Computed values

| Compound | Case | Functional | Remark | Result |
|---|---|---|---|---|
| amorphous HfO2 film surface with an areal OH density of 6.7/nm² | reaction C5H13O2Si* + H2O → C5H14O3Si + H* at a full inhibitor layer of trimethoxy(propyl)silane (bound by Si(nPr)(OMe)3 + H* → SiC5H13O2* + CH4O; 2.5 per nm²), at a gas pressure of 10 Pa, in a 1.19 nm² simulation cell | transition-state theory on optB88-vdW//r2SCAN+rVV10 | r2SCAN+rVV10 missed its lab check on layers' densities and losses; a higher saddle may lie on the way; one patch of a glass that a learned potential made; with estimated vibrations | log k (base 10, k in s⁻¹) for the surface reaction from the adsorbed state at 250 °C -1.6 |
| 4H-SiC(0001), with one OH on each top Si atom | ordered monolayer of the silanetriol C12H28O3Si (O-H* + R-Si(OH)3 → O-Si(OH)2R* + H2O, R = dodecyl), coverage 3.49 molecules nm⁻², 2 per surface cell | rev-vdW-DF2 | this kind of calculation missed its lab check; on the hexagonally stacked one of this polytype's two terraces; such tilts were far too large; the silanes aren't cross-linked | avg. tail tilt vs. surface normal 49.5 degrees |
| C6* (chain) → CCCCC* + C* on Si-terminated NiSi2(111) | chain-C6: a chain of bare carbon atoms | r2SCAN+rVV10//rev-vdW-DF2 | not checked against measurements; the surface itself rearranges | ΔE_rxn (species adsorbed separately) 1.90 eV |
| the reaction NH3* → NH2* + H* on Al-terminated Al3Ta(110) | - | rev-vdW-DF2 | this method missed its lab check | transition-state energy relative to the adsorbed reactant 1.19 eV; TS energy vs. gas-phase reactant 0.32 eV |